Simulation summary

According to r2SCAN, the post-perovskite CaIrO3(110) surface (12.1 Å thick film) (remark: doubtful: it includes the strain energy of another functional's geometry) has a surface energy of 1.80 J/m².

At the PBEsol level, the Sr2AuSb(110) surface (No. 225) (11.0 Å thick film) shows a surface energy of 0.57 J/m².

At the r2SCAN level, the Ti4Fe5Al(110) surface (No. 123) (4.1 Å thick film) (remark: doubtful) shows a surface energy of 2.08 J/m².

According to PET-OMat-S (machine-learned potential), the Fe2Pt3(100) surface (No. 43) (6.9 Å thick film) has a surface energy of 1.49 J/m².

According to PET-OMAD-S (machine-learned potential), the LaAg2SnGe(100) surface (No. 107) (8.8 Å thick film) has a surface energy of 0.95 J/m².

At the PET-MAD-S 1.6 (machine-learned potential) level, the In3AlN2As2(010) surface (No. 8) (5.5 Å thick film) shows a surface energy of 0.60 J/m².

According to r2SCAN, the LuPtAl(100) surface (No. 62) (10.0 Å thick film) has a surface energy of 1.58 J/m².

According to LDA, the SrMgAu2Ge2(11-20) surface (No. 164) (4.4 Å thick film) (remark: doubtful: it includes the strain energy of another functional's geometry) has a surface energy of 0.96 J/m².

According to PBEsol, the (11-20) surface of KHoS2 (R-3m) (4.0 Å film) (remark: not the ground state) has a surface energy of 0.57 J/m².

At the PBEsol level, the RbScTe2(11-20) surface (No. 194) (6.4 Å thick film) shows a surface energy of 0.44 J/m².

According to r2SCAN, the V4Ru4Ir5(100) surface (No. 87) (9.7 Å thick film) (remark: doubtful: it includes the strain energy of another functional's geometry) has a surface energy of 3.32 J/m².

According to HISS, the TiNiAl2(11-20) surface (No. 156) (7.0 Å thick film) (remark: doubtful: it includes the strain energy of another functional's geometry) has a surface energy of 1.39 J/m².

At the r²SCAN+rVV10 level, the (110) surface of SnSe (I4/m) (12.1 Å film) (remark: doubtful: it includes the strain energy of another functional's geometry) shows a surface energy of 0.19 J/m².

At the vdW-DF3-opt1 level, the TaNi5(100) surface (No. 65) (9.0 Å thick film) (remark: doubtful: it includes the strain energy of another functional's geometry) shows a surface energy of 2.84 J/m².

At the r2SCAN level, the CaIn2Ir4Sn4(001) surface (No. 121) (14.5 Å thick film) shows a surface energy of 1.56 J/m².

At the WC level, the HfTe4(110) surface (No. 124) (18.4 Å thick film) (remark: doubtful: it includes the strain energy of another functional's geometry) shows a surface energy of 0.27 J/m².

According to TM, the CuIn2Se3Cl(010) surface (No. 8) (10.2 Å thick film) (remark: doubtful: it includes the strain energy of another functional's geometry) has a surface energy of 0.42 J/m².

According to PBEsol+D3(BJ), the Na2AgCl3(100) surface (No. 71) (7.9 Å thick film) (remark: doubtful: it includes the strain energy of another functional's geometry) has a surface energy of 0.60 J/m².

At the HSE06 level, the BaMgAu2Zn2(10-10) surface (No. 164) (11.7 Å thick film) (remark: doubtful: it includes the strain energy of another functional's geometry) shows a surface energy of 0.94 J/m².

At the HSE06 level, the Ta2NbMo8(001) surface (No. 12) (13.7 Å thick film) (remark: doubtful: it includes the strain energy of another functional's geometry) shows a surface energy of 3.57 J/m².

According to r²SCAN+D4, the CuAuO2(10-10) surface (No. 194) (7.7 Å thick film) (remark: doubtful: it includes the strain energy of another functional's geometry) has a surface energy of 0.83 J/m².

At the r²SCAN+rVV10 level, the Ni3GeSi(11-20) surface (No. 187) (9.5 Å thick film) shows a surface energy of 1.98 J/m².

At the HSEsol level, the (110) surface of Hf4MoPd (P4/mmm) (11.7 Å film) (remark: doubtful: it includes the strain energy of another functional's geometry) shows a surface energy of 1.96 J/m².

At the optPBE-vdW level, the Hf2ZrCN2(100) surface (No. 71) (9.7 Å thick film) (remark: doubtful: it includes the strain energy of another functional's geometry) shows a surface energy of 3.16 J/m².

At the LDA level, the Ta2RuCoSi2(11-20) surface (No. 166) (7.8 Å thick film) (remark: doubtful: it includes the strain energy of another functional's geometry) shows a surface energy of 2.19 J/m².

At the SG4 level, the (110) surface of TaIrGe (F-43m) (10.5 Å film) (remark: doubtful: it includes the strain energy of another functional's geometry) shows a surface energy of 2.70 J/m².

At the r²SCAN+rVV10 level, the Rb2PdF3Br(110) surface (No. 38) (3.6 Å thick film) (remark: doubtful: it includes the strain energy of another functional's geometry) shows a surface energy of 0.26 J/m².

At the PBEsol level, the (11-20) surface of AuCu5Sn6 (R-3) (10.8 Å film) shows a surface energy of 0.90 J/m².

According to SevenNet-0+D3(BJ) (machine-learned potential), the (100) surface of Cs2AsF5 (I4mm) (6.6 Å film) has a surface energy of 0.26 J/m².

According to PBEsol, the V8Mo(101) surface (No. 139) (11.3 Å thick film) has a surface energy of 2.90 J/m².

According to EAM (force field), the TiCoAl(100) surface (No. 107) (8.5 Å thick film) has a surface energy of 1.48 J/m².

According to LDA, the Ca2RhZn3(10-10) surface (No. 194) (9.2 Å thick film) (remark: doubtful: it includes the strain energy of another functional's geometry) has a surface energy of 1.26 J/m².